First-principles data

When the (101) facet of Co7Al3 (C2/m) is calculated with RPBE, the RPBE-calculated nitrogen adsorption energy ΔE_N* is -0.48 eV, the RPBE-calculated oxygen adsorption energy ΔE_O* is -0.41 eV and the ΔE_N* − ΔE_O* (RPBE) is -0.071 eV.

When the (1-10) facet of Be8Sn7GeAs12P4 (P1) is calculated with r²SCAN (remark: may be polar), the surface formation energy is 0.93 J/m^2.

We ran r²SCANh on Pb16CrTi15O48 (I4/mmm) and found that its computed electronic band gap is 1.32 eV.

When Y(SeO3)F (P21/c) is calculated with r²SCAN+rVV10, the net magnetization is 0.00 μB per atom.

When the (111) facet of SrSc2Te4 (Pnma) is calculated with r²SCAN+rVV10, the surface formation energy is 0.69 J/m^2.

When the Li_i defect in HfAl4C4 (P-3m1) is calculated with r²SCAN, the binding energy Eb of one inserted Li atom is 0.25 eV, the voltage on addition of one Li atom is 0.25 V, the partial atomic volume of a single added Li atom is 4.0 Å3 and the change in total magnetization of the cell upon insertion of one Li atom is 0.00 μ_B.

We ran GGA-PBEsol on Ti5In2O2 (Imma) and found that its shear modulus of elasticity is 46 GPa and its Young's modulus is 122 GPa.

When La2(CN2)3 (C2/m) is calculated with r²SCAN+rVV10, the computed smallest direct gap is 3.02 eV.

When Ag16Mg7CdO32 (I-4) (no spin) is calculated with r²SCAN, the E_f is -0.81 eV/atom.

When the (10-12) surface of Sc5Si3 (P63/mcm) is calculated with r²SCAN, the work function φ is 3.73 eV.

We ran HSE on Li3Ti2V3O10 (P-1) and found that its E_f is -2.76 eV/atom.

When Al2Te3 (Cc) is calculated with r²SCAN, the V/N is 32.5 Å3/atom.

When As4Se3S3 (Pmc21) is calculated with G0W0 with spin-orbit coupling, the computed electronic band gap is 1.27 eV. Experiment gives As4Se3S3 (amorphous) an optical gap of 2.0 eV.

When the (100) surface of Sc6Te2Se (C2/m) is calculated with r²SCAN+rVV10, the surface formation energy is 1.12 J/m^2.

We ran r²SCAN+rVV10 on SrErF5 (P21/c) (remark: with most of the surface rearranged) and found that its average surface energy of the equilibrium crystal shape is 0.72 J/m^2, its equilibrium morphology flatness is 1.09, its elongation of the Wulff polyhedron is 1.13 and its formation energy E_f of 5 nm NPs is -4.352 eV/atom.

When CaAl3 (P63/mmc) is calculated with r²SCAN, the E_f is -0.26 eV/atom.